Calculations on the reaction [C4H9O3P]H* + HfCl4 → [C4H9O3P]HfCl3* + HCl at a full inhibitor layer of butylphosphonic acid (bound by BuPO3H2 + OH* → PC4H10O3* + H2O; 5.4 per nm²) on amorphous Al2O3 with 7.2 OH/nm² (slab cell with a surface area of 1.11 nm²) with rev-vdW-DF2//r2SCAN+rVV10 (remark: not checked against measurements; from a constrained structure, not a true saddle; one patch of a glass that a learned potential made; the reference layer relaxed to a lower form; the slab has a lower form; the top may be a constrained point on the way into the layer) yield a transition-state energy (relative to the separated reactants) of 0.43 eV.
With PBEsol, we obtain for the point defect Mg_Si in beta-Si3N4 (charge state -2) (remark: its small supercell probably lowers the symmetry) an on-site force constant of Mg (softest direction) of 14.7 eV/Å², an on-site force constant of Mg (intermediate direction) of 17.4 eV/Å² and an on-site force constant of Mg (stiffest direction) of 20.3 eV/Å².
Calculations on gas-phase SiH3⁺ formation via e⁻ + Ti(SiH3)Cl3 → TiCl3 + SiH3⁺ + 2e⁻ with CCSD(T)//ωB97X-D3(BJ) (remark: not checked against measurements; some of this molecule's thresholds have a large triples correction) yield a thermochemical threshold energy at 0 K of 9.91 eV.
Calculations on the oxidation of the Si–Ge bond in the SiGe cluster model SiH(GeH3)(SiH3)-GeH3 by HO2⁻ in water (microsolvated by 3 additional H2O, c(etchant) = 1 mol/L, oxidation in multiple steps) with r2SCAN-D4/SMD//B3LYP-D4 (remark: this method missed its lab check) yield a Gibbs energy of the reactant complex relative to the separated reactants (25 °C) of 18.6 kJ/mol, a Gibbs energy of the first transition state relative to the separated reactants (Si-O forms, 25 °C) of 36.6 kJ/mol, a Gibbs energy of the intermediate relative to the separated reactants (adduct, 25 °C) of 15.9 kJ/mol, a Gibbs energy of the second transition state relative to the separated reactants (Ge-O forms, Si-Ge breaks and O-O breaks, 25 °C) of 24.8 kJ/mol and a Gibbs energy of the product complex relative to the separated reactants (25 °C) of -399.1 kJ/mol.
Calculations on the gas-phase dissociative ionization e⁻ + PH2(OEt) → PH(OEt)⁺ + H + 2 e⁻ with ωB97M-V//ωB97X-D3(BJ) (remark: not checked against measurements) yield a thermochemical threshold energy at 0 K of 10.91 eV.
Calculations on the reaction O-H* + Ru(C6H6)(chd) → O-Ru(C6H6)(chd·H)* (Ru(C6H6)(chd) = (benzene)(1,3-cyclohexadiene)ruthenium) at a full inhibitor layer of (dimethylamino)trimethylsilane (bound by SiMe3(NMe2) + H* → SiC3H9* + C2H7N; 2.8 per nm²), less one molecule per cell, on amorphous SiO2 with 4.1 OH/nm² (1.45 nm² surface unit cell, gas-phase pressure of 10 Pa) with transition-state theory on r2SCAN+rVV10 (remark: not checked against measurements; an unconfirmed saddle; one patch of a glass that a learned potential made; the product can fall back, so it assumes a further step that takes 1 s; the slab has a lower form; with estimated vibrations) yield a log10 of the net rate per site in s⁻¹, ignoring competing reactions (150 °C) of -15.5, a log10 of the net rate per site in s⁻¹, ignoring competing reactions (250 °C) of -15.5 and a log10 of the net rate per site in s⁻¹, ignoring competing reactions (350 °C) of -15.4.
Calculations on the open [11-2] step on the (111) surface of intermetallic Al3Sc (L12 structure, unreconstructed, one layer high, from the vicinal (243) surface with terraces 8.6 Å wide, second lowest-energy edge termination in PBEsol at midway chemical potentials, whose least coordinated atom is Al with 6 neighbours, with 0.33 fewer Sc atoms per period than the crystal and its terraces would have, for the Sc atom with 8 neighbours within 3.46 Å) with PBEsol yield an outward displacement from the bulk site (normal to the vicinal surface) of 0.03 Å, a mean change in its bond lengths from the bulk of 0.1 % and a centre of its occupied d states (relative to the Fermi level) of -1.24 eV.
With r2SCAN ΔSCF, we obtain for an In atom (with a share of the trapped electrons; neighbours O at 2.07, 2.12 and 2.23 Å; nearest metal Ga at 2.67 Å; 1.41 Å from the defect) at an O vacancy (charge 0; the missing O was bonded to 1 In, 1 Ga and 1 Zn; nearest metals In at 1.4 Å, Ga at 1.4 Å, Zn at 2.6 Å, Zn at 3.4 Å and Zn at 3.5 Å) in a-InGaZnO4 at a low density of 5.24 g/cm³ (remark: not checked against measurements; a learned potential made the glass) a core-level In 3d binding-energy shift (relative to its element's mean in the defect-free film) of 0.06 eV.
Calculations on Si on N's site in wurtzite AlN (P63mc) (charge +1, spin 1, about Cs symmetry, nucleus: N with 4 Al at 1.86 to 1.90 Å, 3.04 Å from the atom with the most spin, mean of 2 alike) with r2SCAN on HSE06 geometries yield a quadrupole coupling eQVzz/h of ¹⁴N of 0.25 MHz and a net spin on the atom (in its Voronoi cell) of 0.090 electrons.
With DD-RSH-CAM, we obtain for the point defect Pd_Zn in zinc oxide ZnO an emission width at 300 K (hole capture at charge 0) of 0.59 eV.
Calculations on a Nb_Hf-C_O pair in monoclinic HfO2 (P21/c) (C1-symmetric defect at the 3-fold O site, q = +3) with RPBE at r2SCAN's lattice (remark: the structure may be metastable in r2SCAN) yield a mean distance from C to 2 O neighbours (for the defect's C) of 1.503 Å.
Calculations on aqueous complex formation ([Mn(H2O)6]^2+ + C3H3N2^- = [Mn(C3H4N2)(OH)(H2O)4]^+ + H2O) (ligand, in any protonation state: pyrazole) with LC-ωPBE-D3(BJ)/SMD//B3LYP-D4 with no outer waters (remark: the same calculation in ωB97M-V/SMD missed its lab check; the method's mean absolute error on like measurements is 8.8 log units) yield a log10 of the binding constant at 25 °C of 12.6.